{"compound": "SnGeTe2", "space_group": "R3m, no. 160", "method": "r2SCAN+rVV10", "crystal density [g cm⁻³]": 6.28, "energy above the convex hull of competing phases [meV atom⁻¹]": 28, "cohesive energy per atom [eV/atom]": 3.28}
{"compound": "Bi2La3Te", "space_group": "C2/c, no. 15", "system": "spin polarisation off", "method": "r2SCAN+rVV10", "crystal density [g cm⁻³]": 7.51, "cohesive energy per atom [eV/atom]": 4.89, "electronic density of states at the Fermi level N(EF) [per eV per atom]": 0.363}
{"compound": "SnLa2O", "space_group": "Cmcm, no. 63", "method": "HSE06 hybrid DFT", "crystal density [g cm⁻³]": 6.23, "energy above the convex hull of competing phases [meV atom⁻¹]": 26}
{"compound": "GaCo4Fe7", "space_group": "P4/mmm, no. 123", "method": "r2SCAN meta-GGA", "crystal density [g cm⁻³]": 8.36, "energy above the convex hull of competing phases [meV atom⁻¹]": 20, "cohesive energy per atom [eV/atom]": 4.70, "electronic density of states at the Fermi level N(EF) [per eV per atom]": 0.35}
{"compound": "NiGaSn", "space_group": "F-43m", "method": "r2SCAN+rVV10", "crystal density [g cm⁻³]": 8.04, "energy above the convex hull of competing phases [meV atom⁻¹]": 37, "cohesive energy per atom [eV/atom]": 4.04, "electronic density of states at the Fermi level N(EF) [per eV per atom]": 0.31}
{"compound": "MgCu2GeSe4", "space_group": "I-4, no. 82", "method": "r2SCAN meta-GGA", "crystal density [g cm⁻³]": 4.95, "energy above the convex hull of competing phases [meV atom⁻¹]": 25, "cohesive energy per atom [eV/atom]": 3.51}
{"compound": "Pd4LaSb2", "space_group": "P4_2/mnm, no. 136", "method": "r2SCAN meta-GGA", "crystal density [g cm⁻³]": 9.59, "energy above the convex hull of competing phases [meV atom⁻¹]": 24, "cohesive energy per atom [eV/atom]": 4.41, "electronic density of states at the Fermi level N(EF) [per eV per atom]": 0.51}
{"compound": "gittinsite (ZrCaSi2O7)", "method": "r2SCAN+rVV10", "crystal density [g cm⁻³]": 3.67, "energy above the convex hull of competing phases [meV atom⁻¹]": 14, "cohesive energy per atom [eV/atom]": 6.83, "measured": "density 3.63 g/cm³ (gittinsite)"}